Ge2NdPd [Cmcm]
functional: r2SCAN
superconducting temperature at other mu star without 4f moments (0.10): 1.9 K
superconducting temperature at other mu star without 4f moments (0.16): 0.65 K

TbCu4Al8 [I4/mmm]
functional: r2SCAN
superconducting temperature at other mu star without 4f moments (0.10): 0.00 K
superconducting temperature at other mu star without 4f moments (0.16): 0.00 K

InPrRh [P-62m]
functional: r2SCAN
superconducting temperature at other mu star without 4f moments (0.10): 3.0 K
superconducting temperature at other mu star without 4f moments (0.16): 1.4 K

AlAuPr [Pnma]
functional: r2SCAN
superconducting temperature at other mu star without 4f moments (0.10): 4.0 K
superconducting temperature at other mu star without 4f moments (0.16): 2.1 K

PrAgSb2 [P4/nmm]
functional: r2SCAN
superconducting temperature at other mu star without 4f moments (0.10): 0.12 K
superconducting temperature at other mu star without 4f moments (0.16): 0.00 K

Er2CdGe2 [P4/mbm]
functional: r2SCAN
superconducting temperature at other mu star without 4f moments (0.10): 0.00 K
superconducting temperature at other mu star without 4f moments (0.16): 0.00 K

L21 Ag2DyIn
functional: r2SCAN
superconducting temperature at other mu star without 4f moments (0.10): 0.29 K
superconducting temperature at other mu star without 4f moments (0.16): 0.00 K

CuInPr [P-62m]
functional: r2SCAN
superconducting temperature at other mu star without 4f moments (0.10): 0.64 K
superconducting temperature at other mu star without 4f moments (0.16): 0.11 K

C3Ho2Mo2 [C2/m]
functional: r2SCAN
superconducting temperature at other mu star without 4f moments (0.10): 2.5 K
superconducting temperature at other mu star without 4f moments (0.16): 0.62 K

Nd2SnZn5 [Cmcm]
functional: r2SCAN
superconducting temperature at other mu star without 4f moments (0.10): 0.64 K
superconducting temperature at other mu star without 4f moments (0.16): 0.11 K

Er3Ga2Ni6 [Im-3m]
functional: r2SCAN
superconducting temperature at other mu star without 4f moments (0.10): 1.1 K
superconducting temperature at other mu star without 4f moments (0.16): 0.22 K

CdPd2Sm2 [P4/mbm]
functional: r2SCAN
superconducting temperature at other mu star without 4f moments (0.10): 2.2 K
superconducting temperature at other mu star without 4f moments (0.16): 0.94 K

NdCoAl4 [Pmma]
functional: r2SCAN
superconducting temperature at other mu star without 4f moments (0.10): 0.00 K
superconducting temperature at other mu star without 4f moments (0.16): 0.00 K

CoSi3Tb [I4mm]
functional: r2SCAN
superconducting temperature at other mu star without 4f moments (0.10): 0.37 K
superconducting temperature at other mu star without 4f moments (0.16): 0.00 K

ErNiIn [P-62m]
functional: r2SCAN
superconducting temperature at other mu star without 4f moments (0.10): 2.0 K
superconducting temperature at other mu star without 4f moments (0.16): 0.71 K

PrZn5 [P6/mmm]
functional: r2SCAN
superconducting temperature at other mu star without 4f moments (0.10): 1.9 K
superconducting temperature at other mu star without 4f moments (0.16): 0.67 K